Q: What does DFT-r2SCAN give for TiTa3Fe4 in P4/mmm?
A: The spectral reflectance R(λ) at 450 nm is 52 %, the spectral reflectance R(λ) at 550 nm is 52 %, the spectral reflectance R(λ) at 633 nm is 55 % and the spectral reflectance R(λ) at 650 nm is 55 %.

Task: estimate the DFT-HSE06 result for CsRbInBr3 in No. 65.
Answer: calculated minimum vertical gap between the valence and conduction bands 1.42 eV and calculated Eg^SOC 1.02 eV

Task: estimate the r2SCAN+rVV10 result for C8H6AgN3O2 in P21/c.
Answer: dNN(C–H) 1.08 Å, dNN(C–O) 1.24 Å, dNN(N–N) 1.31 Å, dNN(C–N) 1.36 Å and dNN(Ag–N) 2.13 Å

Q: What does r2SCAN+rVV10 give for Cs2Pd3Te4 in No. 69?
A: The n(Te 5p) per atom summed over filled states is 4.5 and the occupied Te 5p band center relative to the valence band maximum is -2.69 eV.

Q: What does r2SCAN shifted to the HSE06 gap give for BaSn2O3 in No. 15?
A: The 589 nm refractive index for polarization 32° off the c-axis is 2.48, the refractive index n at 32° from [100] (λ = 589 nm) is 2.74 and the RI at 589 nm (along b) is 2.75.

Q: What does DFT-HSE06 give for GaVI4 in No. 10?
A: The calculated minimum vertical gap between the valence and conduction bands is 0.78 eV.

Task: estimate the DFT-r2SCAN result for YFeSi in Pnma.
Answer: calculated Eg 0.00 eV

Q: What does DFT-r2SCAN give for Ba3Si6O9N4 in No. 143?
A: The mh* (ab plane) is 5.1 mₑ and the effective mass of holes in the c direction is 15 mₑ.

Q: What does r2SCAN+rVV10 give for BaYMnTe4 in No. 11?
A: The energy above the convex hull is 75 meV per atom, the cohesive energy per atom is 4.19 eV atom⁻¹ and the crystallographic density Dx is 5.78 g/cm³.

Q: What does DFT-r2SCAN give for Mg2InN in No. 166?
A: The volume-normalised absorption cross-section of a small spherical particle in water over 400–700 nm is 20 μm²/μm³ and the volume-normalised absorption cross-section of a small spherical particle in water over 700–1350 nm is 2.0 μm²/μm³.

Q: What does DFT-r2SCAN give for VCrMnIr in F-43m?
A: The spectral reflectance R(λ) at 450 nm is 56 %, the spectral reflectance R(λ) at 550 nm is 58 %, the spectral reflectance R(λ) at 633 nm is 58 % and the spectral reflectance R(λ) at 650 nm is 58 %.

Task: estimate the DFT-r2SCAN result for V2W5Cr in No. 55.
Answer: n(V 3d) per atom summed over filled states 3.9, occupied V 3d band center relative to the Fermi level -1.75 eV, n(W 5d) per atom summed over filled states 5.0, occupied W 5d band center relative to the Fermi level -2.72 eV, n(Cr 3d) per atom summed over filled states 5.2 and occupied Cr 3d band center relative to the Fermi level -1.81 eV

Q: What does DFT-r2SCAN give for Hf2Pd3 in C2/m?
A: The volume-normalised absorption cross-section of a small spherical particle in water over 400–700 nm is 14 μm²/μm³ and the volume-normalised absorption cross-section of a small spherical particle in water over 700–1350 nm is 7.9 μm²/μm³.

Q: What does DFT-r2SCAN give for Nb12Sn3Te in No. 47?
A: The average volume per atom is 18.6 Å^3/atom.

Task: estimate the r2SCAN+U result for Cs3Mn2Cl2F5 in I4/mmm.
Answer: n(F 2p) per atom summed over filled states 5.8 and occupied F 2p band center relative to the valence band maximum -2.86 eV

Task: estimate the DFT-r2SCAN result for YbAg2Si2 in No. 139.
Answer: ε2 at 0.5 eV excluding the intraband (Drude) term 78, ε2 at 0.75 eV excluding the intraband (Drude) term 46, ε2 at 1 eV excluding the intraband (Drude) term 17, ε2 at 1.25 eV excluding the intraband (Drude) term 16, ε2 at 1.5 eV excluding the intraband (Drude) term 11 and ε2 at 2 eV excluding the intraband (Drude) term 13